HISS predicts that the neutral chlorine vacancy (VCl) in Cl2 Cs2 F4 Rh1 in I4/mmm, no. 139 (36-atom cell) has a theoretical gap between filled and empty levels of 1.853 eV, a net spin moment of the cell of 3 μB and a largest spin moment on one atom of 0.751 μB.
SOGGA predicts that the neutral germanium vacancy (VGe) in Bi1 C2 Ge1 Sc4 in P$\bar{6}$m2, no. 187 (32-atom cell) has a density of states within about 0.4 eV of the Fermi level of 0.377 states/eV per atom.
HSE12s gives a (001)-oriented Ba1 C1 I1 N1 O1 surface in Pnma, no. 62 (5.9 Å film) (remark: doubtful: it includes the strain energy of another functional's geometry) a surface energy of 0.20 J/m².
SevenNet-l3i5 (machine-learned potential) predicts that MgCd2Zn5O8 in Pm has a transverse speed of sound in a polycrystal of 2.426 km/s and an elastic Debye temperature of 342.9 K.
DFT-PBEsol gives Co1 Cu2 Ni3 Pt2 Ru8 in I4mm, no. 107 a formation energy of 0.21 eV per atom.
rev-vdW-DF2 gives Ba3 O5 Si1 in I4/mcm, no. 140 a theoretical widest gap near the Fermi level of 3.396 eV and a theoretical gap between filled and empty levels of 3.396 eV.
PET-OMat-S (machine-learned potential) predicts that Sn substituting for Pb in YCuPbS3 in Pnma (1 in 8) has a substitution energy of 0.40 eV.
HISS gives Mn2 O8 Sn1 Sr2 in C2/m, no. 12 a magnetic moment of 0.46 μB per atom.
DFT-r2SCAN gives Mo4 Y1 Zr1 in F$\bar{4}$3m, no. 216 a density of states within about 0.4 eV of the Fermi level of 0.866 states/eV per atom.
DFT-r2SCAN gives As3 Ca2 La4 N2 in I4/mmm, no. 139 a lattice constant a of 4.864 Å and a lattice constant c of 24.14 Å.
r2SCAN+SOC gives Ca2 P1 Sb2 Sc2 in I4/mmm, no. 139 a density of states within about 0.2 eV of the Fermi level of 0.625 states/eV per atom.
DFT-HSE06 predicts that a (100)-oriented Br3 Ca1 Cs1 surface in Cmcm, no. 63 (4.3 Å film) has a surface energy of 0.17 J/m².
vdW-DF2 predicts that Mg2MnRh3 in P4/mmm has a density of states within about 0.4 eV of the Fermi level of 0.741 states/eV per atom and a largest spin moment on one atom of 3.071 μB.
DFT-r2SCAN gives Ti substituting for Hf (site 2 of 2) in Hf2ZrVN4 in R3m (1 in 8) (remark: doubtful: it includes the strain energy of another functional's geometry) a substitution energy of -0.30 eV.
N12 predicts that tantalum substituting for tungsten (TaW) in a sheet of F3 O1 W1 (1 in 4) has a density of states within about 0.4 eV of the Fermi level of 0.410 states/eV per atom.
MS-PBEl gives the (110) surface of BaCaHgBi2 in Cmc21 (9.4 Å film) (remark: doubtful: it includes the strain energy of another functional's geometry) a surface energy of 0.52 J/m².
DFT-HSE06 gives Co4 Ge1 Si3 V2 in Amm2, no. 38 a theoretical band gap of 0.00 eV.
SCAN+rVV10 gives the neutral yttrium vacancy (VY) in Mg4 Sr3 Y1 in P4/mmm, no. 123 (32-atom cell, from the pure elements) (remark: doubtful: it includes the strain energy of another functional's geometry) a formation energy of 1.55 eV.
DFT-PBEsol predicts that Mn substituting for Sn in Cu2HgSnTe4 in I-42m (1 in 4) (remark: doubtful: the moment doesn't fit the electron count, so bands are partly filled on this k-mesh) has a net spin moment of the cell of 3.224 μB and a largest spin moment on one atom of 3.751 μB.
mBEEF gives yttrium substituting for strontium (YSr) (17-fold site) in In8 Mg3 Sr3 in Immm, no. 71 (16.7% Y) a density of states within about 0.4 eV of the Fermi level of 0.360 states/eV per atom.
DFT-PBEsol gives the (11-20) surface of KNaCu2Te2 in P-3m1 (11.0 Å film) an ionization energy of 4.11 eV.
PET-OMAD-S (machine-learned potential) gives the neutral niobium self-interstitial (Nb$_{\mathrm{i}}$) in Mo1 N1 Nb1 in P3m1, no. 156 (27-atom cell, from the pure elements) a formation energy of 6.22 eV.
DFT-PBEsol predicts that tin substituting for bismuth (SnBi) in a sheet of Bi1 Si1 Te3 (1 in 6) (remark: doubtful) has a net spin moment of the cell of 0.500 μB and a largest spin moment on one atom of 0.076 μB.
r2SCAN+rVV10 predicts that neutral manganese on the nickel site (Mn$_{\mathrm{Ni}}$) (site 2 of 5) in Mn1 Ni14 V1 in P4/mmm, no. 123 (32-atom cell, from the pure elements) (remark: doubtful: it includes the strain energy of another functional's geometry) has a formation energy of -0.84 eV.